Q: What does PET-MAD-S 1.6+D3(BJ) (machine-learned potential) give for Cd4Zn2Te3S3 (space group C2)?
A: The arithmetic mean of the Voigt and Reuss shear moduli is 17.55 GPa, the aggregate Young's modulus Y (VRH) is 47.33 GPa, the Γ-point frequency of the computational cell's topmost phonon branch is 283.1 cm-1, the alloy formation enthalpy from the C2 parent compounds Cd2ZnTe3 and Cd2ZnS3 is 45.92 meV/atom, the Poisson's ratio from the Hill-averaged bulk and shear moduli is 0.348 and the polycrystalline P-wave velocity is 3.748 km/s.